## InGe in No. 123
AM05 results
remark: doubtful: it relaxed to a cell whose proportions differ from the given one's by over 8%
volume: 21.7 Å³ per atom

## PtPd6Au2 in No. 12
HSE06 results
remark: doubtful: it includes the strain energy of another functional's geometry
energy of formation: -0.06 eV per atom

## Zn3As2O8 in No. 2
DD-r2SCANH results
onset of strong absorption (10 per μm): 6.785 eV
reflectance at 589 nm: 6.918 %
refractive index at 589 nm: 1.714
extinction coefficient at 589 nm: 0.000
refractive index at 193 nm: 2.004
extinction coefficient at 193 nm: 0.097

## PdTe, (11-20)-oriented film, thickness: approx. 10 Å
TM results
density of states within about 0.2 eV of the Fermi level: 0.578 states/eV per atom

## BaZnGa in No. 62, point defect Zn_i×, vs. pure elements, 24 atoms/cell
HSE06 results
remark: doubtful: it includes the strain energy of another functional's geometry
defect formation energy: 1.11 eV

## Ca6Mg5Al in No. 12
rev-vdW-DF2 results
density of states within about 0.4 eV of the Fermi level: 0.761 states/eV per atom

## AgCrTiS4 in No. 3, point defect V_S× (next to 2 Ag, 1 Cr and 2 Ti), periodic cell with 28 atoms
r2SCAN+rVV10 results
net spin moment of the cell: 12 μB
largest spin moment on one atom: 2.966 μB

## BaPtIn3 in No. 107, (100)-oriented surface, film 4.8 angstroms in thickness
PBEsol results
work function: 3.28 eV

## YTiCu6 in Pmm2
MS-PBEl results
density of states within about 0.4 eV of the Fermi level: 0.558 states/eV per atom

## ZrIr2Zn in Fm-3m, neutral Zn-on-Ir antisite, 32-atom cell
N12 results
density of states within about 0.4 eV of the Fermi level: 0.275 states/eV per atom

## SrPb3Te4 in No. 65, point defect V_Sr×, periodic cell with 32 atoms
r2SCAN results
mean outward shift of the defect site's first shell of neighbours: 0.013 Å
largest shift of a host atom: 0.161 Å

## KLaTi2O6 in No. 12, point defect N_O (4-fold site), on 1 of 18 sublattice sites
TM results
net spin moment of the cell: 1.001 μB
largest spin moment on one atom: 0.521 μB

## Rb2LiAlF6 in No. 164
SevenNet-l3i5 (machine-learned potential) results
energy of formation: -3.23 eV per atom

## Rh3Sn4 in No. 12, (100)-oriented surface, film 12.5 angstroms in thickness
r2SCAN+rVV10 results
density of states within about 0.2 eV of the Fermi level: 0.447 states/eV per atom

## Hf3Cr2N5 in No. 139
r2SCAN results
density of states within about 0.2 eV of the Fermi level: 0.297 states/eV per atom
spin polarisation near the Fermi level: 28.21 %
largest spin moment on one atom: 2.891 μB

## W2PtAl3 in No. 166
PBEsol results
volume: 14.5 Å³ per atom

## Sc2ZrZn, (110)-oriented film, around 9 Å in thickness, indices relative to the ordered structure's axes, outermost Sc exchanged for Y
HSE06 results
density of states within about 0.2 eV of the Fermi level: 0.762 states/eV per atom

## MoSSe in No. 58, point defect Br_Se, on 1 of 8 sublattice sites
r2SCAN+D3(BJ) results
remark: doubtful: the moment doesn't fit the electron count, so bands are partly filled on this k-mesh
net spin moment of the cell: 0.619 μB
largest spin moment on one atom: 0.187 μB

## Pb2GeBr6 in No. 162, point defect Sn_Pb, on 1 of 6 sublattice sites
LDA results
remark: doubtful: it includes the strain energy of another functional's geometry
substitution energy: 0.39 eV

## ZrAsS in No. 71, (100)-oriented surface, film 5.4 angstroms in thickness
MS0 results
remark: doubtful
density of states within about 0.2 eV of the Fermi level: 0.351 states/eV per atom

## HfSi2C3 in Imm2, Lu substituting for Hf, 1 in 9
HSE06 results
remark: doubtful: it includes the strain energy of another functional's geometry
substitution energy: 1.69 eV

## NiRhAgCu3 in I4/mmm
PBEsol+DMFT results
largest lasting moment of a d shell in the paramagnet: 0.449 μB
largest instantaneous moment of a d shell: 1.146 μB
mass enhancement of the quasiparticles: 1.627

## SnZnTe2 in No. 186
r2SCAN+D3(BJ) results
energy of formation: -0.28 eV per atom

## MgS2O7 in No. 2, point defect Te_S (4-fold site), on 1 of 8 sublattice sites
HSE06 results
substitution energy: 3.53 eV

## YZrCo2 in No. 123, point defect Ca_Y, on 1 of 8 sublattice sites
LDA results
density of states within about 0.4 eV of the Fermi level: 0.888 states/eV per atom
spin polarisation near the Fermi level: -3.53 %
net spin moment of the cell: 3.732 μB
largest spin moment on one atom: 0.324 μB

## Mg6IrPd2 in No. 164, point defect V_Pd×, periodic cell with 36 atoms
MS0 results
density of states within about 0.4 eV of the Fermi level: 0.350 states/eV per atom

## half-Heusler HfRhAs in No. 216, (110)-oriented surface, film 8.5 angstroms in thickness
LDA results
work function: 4.27 eV

## HfTe2Cl2 in No. 12, (110)-oriented surface, film 10.7 angstroms in thickness
HSE06 results
remark: doubtful
density of states within about 0.2 eV of the Fermi level: 0.194 states/eV per atom

## La2C2N4ClF in No. 6
r2SCAN results
density: 4.482 g/cm³
mean distance to the nearest neighbour: 1.786 Å
lattice constant a: 5.409 Å
lattice constant b: 3.889 Å
lattice constant c: 7.295 Å
β of the conventional cell: 95.54 °

## Sr2Ag2In, (101)-oriented film, around 9 Å in thickness, indices relative to the ordered structure's axes, outermost Sr exchanged for Na
r2SCAN results
remark: doubtful
density of states within about 0.2 eV of the Fermi level: 0.612 states/eV per atom

## Zr3Ti3GaSb2 in No. 189, point defect Pb_Sb, on 1 of 6 sublattice sites
HSE06 results
density of states within about 0.4 eV of the Fermi level: 0.375 states/eV per atom

## ZrMnPt2 in No. 139
r2SCAN results
density of states within about 0.4 eV of the Fermi level: 0.554 states/eV per atom
spin polarisation near the Fermi level: -36.63 %
largest spin moment on one atom: 4.100 μB